DFT-LDA gives Ni₄PdCoFe₂ in P4/mmm (remark: without LO-TO splitting) a highest zone-center phonon of 282 cm-1.

PET-OMAD-S (machine-learned potential) gives CdHg3Pb2Si2P8 in C2 (remark: without LO-TO splitting) a highest zone-center phonon of 483 cm-1.